Crystal	System	Method	Remark	Shortest Ru-Al distance from the solute [Å]	Shortest Ru-Ta distance from the solute [Å]	Bader charge of the Ru solute [e]	Voronoi volume of the Ru solute [Å³]
Ru substituting for Sc at the coincidence interface of Al3Sc(111) with Ta-terminated WC-type TaN(0001)	most stable site, one solute atom per 0.87 nm², matched at 1:4 surface cells, rotated by 0°, TaN strained by -1.6% and -1.6%	r²SCAN	an idealized interface, with no sites tried inside the TaN	2.59	3.24	-2.74	16.1